DFT results

1. La3Ir2C2Sb (Pmmm): r²SCAN+rVV10 density 8.96 g/cm³, energy above competing phases 90 meV/atom, cohesive energy 6.46 eV/atom, states at Fermi level 0.49 per eV per atom